{"formula": "reaction iPr-amd* → CH3CH(CH3)NCCH3* + CH3CH(CH3)N* on Al-terminated NiAl(100)", "case": "iPr-amd: N,N'-diisopropylacetamidinate", "xc": "rev-vdW-DF2", "remark": "this method missed its lab check", "activation barrier from the adsorbed reactant [eV]": 0.20}
{"formula": "amorphous In-Ga-Zn-O (In:Ga:Zn = 1:3:6)", "case": "O atom (neighbours Ga at 1.82 Å (which has 3 O), Ga at 1.87 Å (4 O), Zn at 2.04 Å (4 O); 1.71 Å from the defect) at an O vacancy holding one H (charge 0; as H on metal; the missing O was bonded to 2 Ga and 1 Zn; nearest metals Ga at 1.7 Å, Zn at 2.0 Å, Ga at 2.3 Å, Zn at 3.2 Å and Ga at 3.3 Å)", "xc": "r2SCAN", "remark": "a learned potential made the glass; this form is never the stable one in HSE06", "net s spin on the atom (in its PAW sphere) [electrons]": 0.003, "net p spin on the atom (in its PAW sphere) [electrons]": 0.059}
{"formula": "C-type Y2O3", "case": "interstitial hydrogen adjacent to an aluminum-on-yttrium substitution, charge +1, on the Y site with 6 O at 2.25 to 2.33 Å, atom: O with 1 H at 0.99 Å, 3 Y at 2.34 to 2.46 Å, 1 Al at 2.79 Å and 1 O at 2.79 Å, 1.0 Å from the defect", "xc": "HSE06 ΔSCF on r²SCAN geometries", "remark": "such values missed their lab check", "core-level O 1s binding-energy shift (relative to the perfect crystal) [eV]": 2.17}
{"formula": "clean MgO(100)", "case": "ordered monolayer of the amine C10H6F17N (R-NH2 → RNH2*, R = 1H,1H,2H,2H-perfluorodecyl), Γ = 3.79 molecules nm⁻², 2/cell", "xc": "rev-vdW-DF2", "remark": "this kind of calculation missed its lab check", "monolayer thickness (from the uncoated surface's top atom to the molecules', not counting H) [Å]": 14.8}